Calculated properties

[r²SCAN] (100) tetragonal AgAuHf surface [P4/nmm, No. 129], film thickness 5.1 Å: specific surface energy = 1.71 J/m²
[r²SCAN] (101) tetragonal Al₅Rh₄Ru surface [P4/mmm, No. 123], film thickness 11.7 Å: specific surface energy = 2.88 J/m²